Computed values

Within r2SCAN, Zr2N2O (I4/mmm) is found to have a formation enthalpy of -2.41 eV atom⁻¹.
Within MACE-MPA-0 (machine-learned potential), Ag4In2SbSn (Pmm2) is found to have a formation enthalpy of 0.04 eV atom⁻¹.
Sc2HfNbAg4 (Pmm2) was studied in PET-OMat-S (machine-learned potential), where its formation enthalpy equals 0.01 eV atom⁻¹.
MoSSe (P3m1) was studied in rVV10 (remark: doubtful: it includes the strain energy of another functional's geometry), where its formation enthalpy equals -0.76 eV atom⁻¹.
NiAs-type CuSn was studied in PET-OMat-S (machine-learned potential), where its formation enthalpy equals -0.02 eV atom⁻¹.
Within PBE+U, BiCo4KO7 (Cmc21) is found to have a formation enthalpy of -1.46 eV atom⁻¹.
Within PBE, BrInO (Fddd) is found to have a formation enthalpy of -0.85 eV atom⁻¹.
MoS8SnZr2 (P2/m) was studied in LDA (remark: doubtful: it includes the strain energy of another functional's geometry), where its formation enthalpy equals -1.11 eV atom⁻¹.
CdPbS2 (P3m1) was studied in PBE, where its formation enthalpy equals -0.49 eV atom⁻¹.
ordered AlP0.25As0.75 (Cm) (Cm order with 46% unlike pairs) was studied in PET-OMAD-S (machine-learned potential), where its formation enthalpy equals -0.46 eV atom⁻¹.
Within PBE, B7Cr3Ho3P (Pmm2) is found to have a formation enthalpy of -0.35 eV atom⁻¹.
Within optB88-vdW, LaLuF6 (P2/m) is found to have a formation enthalpy of -4.29 eV atom⁻¹.
Within PBEsol, Ga6Se7 (P21/m) is found to have a formation enthalpy of -0.43 eV atom⁻¹.
As4BaNi8 (I4/m) was studied in PBE, where its formation enthalpy equals -0.43 eV atom⁻¹.
CoCu2Se3 (P-6m2) was studied in MACE-MPA-0 (machine-learned potential), where its formation enthalpy equals -0.05 eV atom⁻¹.
HfZrB2 (Pmc21) was studied in PBEsol, where its formation enthalpy equals -0.76 eV atom⁻¹.